Task: estimate the DFT (PBEsol) result for MgSc2Au in Fm-3m.
Answer: elastic modulus C44 52.36 GPa, polarization-averaged intraband plasma energy 3.717 eV, directionally averaged resistivity–mean free path product 12.78 10⁻¹⁶ Ω m², ν_VRH 0.322, vL (polycrystal) 4.433 km/s and S-wave velocity of the polycrystalline material 2.272 km/s

Task: estimate the PET-OMat-S (machine-learned potential) result for Ta2Zr3VN6 in P-6m2.
Answer: elastic modulus C44 68.47 GPa, ν_VRH 0.315, vL (polycrystal) 6.644 km/s, S-wave velocity of the polycrystalline material 3.450 km/s and Debye temperature (elastic) 515.9 K

Q: What does DFT (PBEsol) give for AgCuHgSiSe4 in I-4?
A: The elastic modulus C44 is 26.67 GPa, the ν_VRH is 0.362, the vL (polycrystal) is 3.758 km/s, the S-wave velocity of the polycrystalline material is 1.748 km/s and the Debye temperature (elastic) is 204.6 K.

Q: What does Stillinger-Weber (force field) give for CdZn3STe3 in R3m?
A: The elastic modulus C44 is 22.17 GPa, the ν_VRH is 0.319, the vL (polycrystal) is 4.204 km/s, the S-wave velocity of the polycrystalline material is 2.166 km/s and the Debye temperature (elastic) is 239.5 K.

Q: What does PET-MAD-S 1.6 (machine-learned potential) give for BaCuGe in P6_3/mmc?
A: The elastic modulus C44 is 26.40 GPa, the ν_VRH is 0.309, the vL (polycrystal) is 3.689 km/s, the S-wave velocity of the polycrystalline material is 1.941 km/s and the Debye temperature (elastic) is 218.4 K.

Q: What does PET-OMat-S (machine-learned potential) give for Cd5SeTe4 in I-4m2?
A: The elastic modulus C44 is 19.41 GPa, the ν_VRH is 0.329, the vL (polycrystal) is 3.156 km/s, the S-wave velocity of the polycrystalline material is 1.595 km/s and the Debye temperature (elastic) is 162.7 K.

Q: What does rVV10 give for SnMo3S5Te3 in P3m1?
A: The elastic modulus C44 is 8.30 GPa and the ν_VRH is 0.276.

Task: estimate the PET-MAD-S 1.6 (machine-learned potential) result for SnSi6C in P3m1.
Answer: elastic modulus C44 46.15 GPa, ν_VRH 0.273, Vickers hardness (empirical model) 7.127 GPa, vL (polycrystal) 6.826 km/s, S-wave velocity of the polycrystalline material 3.814 km/s and Debye temperature (elastic) 472.5 K

Task: estimate the MACE-MPA-0 (machine-learned potential) result for SrCoGa in P4/nmm.
Answer: elastic modulus C44 17.14 GPa, ν_VRH 0.174, vL (polycrystal) 2.892 km/s, S-wave velocity of the polycrystalline material 1.816 km/s and Debye temperature (elastic) 206.8 K

Q: What does SevenNet-0 (machine-learned potential) give for Ba2ZnTe2F2 in P-4m2?
A: The elastic modulus C44 is 20.03 GPa, the ν_VRH is 0.324, the vL (polycrystal) is 3.184 km/s, the S-wave velocity of the polycrystalline material is 1.625 km/s and the Debye temperature (elastic) is 179.5 K.

Q: What does DFT (PBEsol) give for In6PSb5 in P3m1?
A: The elastic modulus C44 is 17.19 GPa, the ν_VRH is 0.299, the Vickers hardness (empirical model) is 3.125 GPa, the vL (polycrystal) is 3.601 km/s, the S-wave velocity of the polycrystalline material is 1.928 km/s and the Debye temperature (elastic) is 199.8 K.

Task: estimate the DFT (PBEsol) result for Ta5MoN6 in P-6.
Answer: elastic modulus C44 179.7 GPa, ν_VRH 0.281, vL (polycrystal) 6.363 km/s, S-wave velocity of the polycrystalline material 3.510 km/s and Debye temperature (elastic) 521.8 K

Q: What does PET-OMAD-S (machine-learned potential) give for RbNaAg2Se2 in P-3m1?
A: The elastic modulus C44 is 14.05 GPa, the ν_VRH is 0.282, the vL (polycrystal) is 3.200 km/s, the S-wave velocity of the polycrystalline material is 1.762 km/s and the Debye temperature (elastic) is 200.4 K.

Q: What does PET-MAD-S 1.6 (machine-learned potential) give for Ti3NbCN3 in P4mm?
A: The elastic modulus C44 is 118.7 GPa, the ν_VRH is 0.269, the vL (polycrystal) is 8.854 km/s, the S-wave velocity of the polycrystalline material is 4.974 km/s and the Debye temperature (elastic) is 763.4 K.

Task: estimate the optB88-vdW result for Ba3AsBr3 in Pm-3m.
Answer: elastic modulus C44 8.02 GPa, ν_VRH 0.293, vL (polycrystal) 3.535 km/s, S-wave velocity of the polycrystalline material 1.912 km/s and Debye temperature (elastic) 185.5 K